Calculated properties

1. triclinic Li2ZnSiSeSTe2 in P1: r²SCAN formation energy from the elements -0.8 eV/atom